{"compound": "NiSnF6·6H2O", "space_group": "R-3", "method": "r²SCAN+U+rVV10", "effective hole mass parallel to the ab plane [m₀]": 7.9, "mh* (∥ c) [m₀]": 12}
{"compound": "Tl3PaSn2S6", "space_group": "C2/m", "method": "r²SCAN+rVV10", "m*h,b [m₀]": 0.49, "m* of holes at 14° from the a-axis [m₀]": 0.74, "hole effective mass at 14° from the normal to the ab plane [m₀]": 1.9}